We ran PBEsol with spin–orbit coupling + Landauer transport on the bcc W Σ9 (114)[1-10] symmetrical tilt grain boundary containing H (interstitial occupancy, solute areal density of 2.35×10¹⁴ cm⁻²) (remark: the same calculation in r2SCAN missed its lab check on pure metals' clean boundaries; may not be converged) and found that its specific resistance added to the clean boundary's is -0.040 fΩ m², its specific resistance is 1.56 fΩ m², its mean electron reflection probability is 55.8 % and its Landauer conductance per area is 0.3574 ×10¹⁵ S/m². When the bcc Mo Σ9 (114)[1-10] symmetrical tilt grain boundary containing Sc (on Mo sites, solute coverage 4.75 atoms/nm²) is calculated with PBEsol + Landauer transport (remark: the same calculation in r2SCAN missed its lab check on pure metals' clean boundaries; may not be converged), the specific resistance added to the clean boundary's is 0.13 fΩ m², the specific resistance is 0.969 fΩ m², the mean electron reflection probability is 55.1 % and the Landauer conductance per area is 0.5691 ×10¹⁵ S/m². We ran PBEsol + Landauer transport on Mo substituting for Al at the (112)[1-10] symmetric tilt grain boundary in θ-CuAl2 (solute coverage of 1.21 nm⁻²) (remark: the same calculation in r2SCAN missed its lab check on pure metals' clean boundaries; may include another fault beside the boundary; a lower structure may exist; may not be converged) and found that its specific resistance added to the clean boundary's is 0.298 fΩ m², its specific resistance is 0.814 fΩ m², its mean electron reflection probability is 45.5 % and its Landauer conductance per area is 0.5596 ×10¹⁵ S/m². We ran PBEsol + Landauer transport on Ni at the Σ7 (321)[-111] symmetric tilt grain boundary in fcc Cu (substituting for Cu, 4.18 solute atoms per nm²) (remark: the same calculation in r2SCAN missed its lab check on pure metals' clean boundaries; the solute hardly binds there; the solute's site lies off the boundary plane; may not be converged) and found that its specific resistance added to the clean boundary's is 0.065 fΩ m², its specific resistance is 0.220 fΩ m², its mean electron reflection probability is 20.1 % and its Landauer conductance per area is 0.9152 ×10¹⁵ S/m². When the Ag impurity in a Σ7 [-111](321) symmetric tilt boundary of FCC Ir (on Ir sites, solute coverage 1.21 atoms/nm²) is calculated with r2SCAN + Landauer transport (remark: this method missed its lab check on pure metals' clean boundaries; may not be converged), the specific resistance added to the clean boundary's is -0.006 fΩ m², the specific resistance is 0.749 fΩ m², the mean electron reflection probability is 60.0 % and the Landauer conductance per area is 0.8009 ×10¹⁵ S/m². When Al replacing Si at the Σ = 3 (112)[1-10] symmetrical tilt grain boundary in C1 (fluorite) CoSi2 (solute coverage of 2.89 nm⁻²) is calculated with r2SCAN + Landauer transport (remark: this method missed its lab check on pure metals' clean boundaries; may not be converged), the specific resistance added to the clean boundary's is 0.16 fΩ m², the specific resistance is 1.86 fΩ m², the mean electron reflection probability is 60.2 % and the Landauer conductance per area is 0.3230 ×10¹⁵ S/m². When Ni at the Σ3 (112)[1-10] symmetric tilt grain boundary in fcc Rh (substituting for Rh, 1.41 solute atoms per nm²) is calculated with r2SCAN + Landauer transport (remark: this method missed its lab check on pure metals' clean boundaries; what a magnetic solute adds depends strongly on the functional; the functionals differ on the solute's moment; may not be converged), the specific resistance added to the clean boundary's is 0.019 fΩ m², the specific resistance is 0.386 fΩ m², the mean electron reflection probability is 47.2 % and the Landauer conductance per area is 1.221 ×10¹⁵ S/m².